1. Ni3BaGe2 (P63/mmc): r2SCAN+rVV10 density of states within about 0.4 eV of the Fermi level 0.609 states/eV per atom